Zn diffusion along the symmetrical [1-10] tilt boundary (Σ = 3, (111) boundary plane) in face-centred cubic Rh | r²SCAN (remark: this method missed its lab check) | solute segregation energy from the preferred site in bulk rhodium (negative for binding): -0.10 eV